{"compound": "Sr₂In₂Bi₂As", "space_group": "C2/m, #12", "system": "neutral indium vacancy, simulation box of 28 atoms", "method": "SCAN+rVV10", "density of states within about 0.4 eV of the Fermi energy [states/eV per atom]": 0.332}
{"compound": "ScHfSn", "space_group": "P4/nmm, #129", "method": "DFT (PBEsol)", "ΔHf [eV/atom]": -0.55}
{"compound": "vanadium(II) oxide (VO)", "space_group": "P4/nmm, #129", "system": "(100)-oriented surface, film thickness 12.6 Å", "method": "r2SCAN+D3(BJ)", "calculated bandgap [eV]": 0.00}
{"compound": "CrMnCoSi", "space_group": "F4̄3m, #216", "method": "DFT (PBEsol)", "remark": "doubtful", "density of states within about 0.4 eV of the Fermi energy [states/eV per atom]": 0.475, "spin polarization P close to the Fermi level [%]": 48.51, "maximum atom-resolved spin moment [μB]": 2.411}